DFT results

According to DFT-PBEsol, a selenium-for-antimony substitution (SeSb) (8-fold site) in BaSnZnSb2 (#9) (substitution level 1/12) has a density of states within about 0.4 eV of the Fermi energy of 0.230 states/eV per atom. According to DFT (r2SCAN), an antimony-for-tin substitution (SbSn) (next to 1 Ge, 1 Si and 2 Sn) in SnGe2Si4 (#1) (substitution level 1/4) has a unit-cell parameter a of 3.990 Å, a unit cell dimension b of 6.920 Å, a lattice parameter c of 12.02 Å, an average nearest-neighbor distance at the 4-coordinate dopant site of 2.691 Å and a ΔV_atom/V_atom of -0.063 %. At the DFT-PBEsol level, the (100) CuIrS2 surface (#12) (thickness t = 11.7 Å) shows an IP of 4.21 eV. According to hybrid DFT (HSE06), a carbon-for-nitrogen substitution (CN) (5-fold site) in Ca2NbN3 (#36) (dopant: C, 8.33%) has a calculated largest gap near EF of 1.691 eV, a calculated gap between the highest occupied and lowest unoccupied levels of 1.484 eV, a net μ_spin per cell of 1 μ_B and a largest single-site spin moment (m_max) of 0.473 μ_B. At the r²SCAN+SOC level, a potassium-for-lanthanum substitution (KLa) (next to 4 Cu, 10 Ge and 1 Pt) in La2PtCuGe4 (#5) (substitution level 1/8) shows a density of states within about 0.4 eV of the Fermi energy of 0.337 states/eV per atom. At the hybrid DFT (HSE06) level, the (010) Al2BiSbO8 surface (#65) (thickness t = 9.8 Å) shows a calculated band gap Eg of 2.32 eV. At the DFT (r2SCAN) level, neutral nitrogen at an interstitial site (N_{i}) in Cr8Rh (#139) (supercell of 27 atoms) shows a largest displacement of a host atom of 0.480 Å. At the TM level, the (010) CsRbPdSe2 surface (#44) (thickness t = 15.2 Å) shows a calculated band gap Eg of 0.61 eV. According to DFT (LDA), the (110) Nb2CrMn surface (#225) (thickness t = 8.6 Å) has a total magnetic moment per atom of 0.33 μB per atom. At the r²SCAN+rVV10 level, a cobalt-for-tantalum substitution (CoTa) in Zn3Ta2O8 (#15) (substitution level 1/4) (remark: doubtful: it includes the strain energy of another functional's geometry) shows a substitution energy of 8.83 eV. According to HISS, CsInBr3 (#2) has a calculated min. direct gap of 4.127 eV. At the hybrid DFT (HSE06) level, a neutral N vacancy (site 2 of 3) in Ga6AlN3P4 (R3m) (56-atom cell, from the pure elements) (remark: doubtful: it includes the strain energy of another functional's geometry) shows a formation enthalpy of 2.48 eV. At the optB88-vdW level, the (010) Y2PdGe surface (#11) (thickness t = 12.8 Å) shows a work function Φ of 3.52 eV. According to PET-OMAD-S (machine-learned potential), Cs2BaCdHgS4 (Cm) has an atomic volume of 31.0 A^3/atom. At the hybrid DFT (HSE06) level, a neutral missing oxygen atom (VO) (next to 1 Cd, 1 Sn and 2 Zn) in CdZn3Sn2O8 (#166) (supercell of 28 atoms) shows a calculated largest gap near EF of 1.508 eV and a calculated gap between the highest occupied and lowest unoccupied levels of 1.508 eV. According to DFT (r2SCAN), the (11-20) MgZr2N surface (#160) (thickness t = 9.8 Å) has a surface energy σ of 1.67 J/m2.